single Ga atom on bicrystalline freestanding monolayer h-BN, 21.8° tilt boundary, 5-7 ring structure with N-N bonds, adsorbed state for incidence from below | r²SCAN+rVV10 (remark: this method missed its lab check) | z − z_mid, with z_mid the mid-plane of the sheet: -1.84 Å
Cs single atom on defective free-standing 1H-WS₂ monolayer with a four-atom vacancy (1 W + 3 neighbouring S) cut from the upper side, adsorbed state for incidence from below | r²SCAN+rVV10 (remark: this method missed its lab check) | z − z_mid, with z_mid the mid-plane of the sheet: -3.72 Å
Hf single atom + V_Se(top) in free-standing 1T-HfSe₂ monolayer, adsorbed state for incidence from below | r²SCAN+rVV10 (remark: this method missed its lab check) | z − z_mid, with z_mid the mid-plane of the sheet: -2.16 Å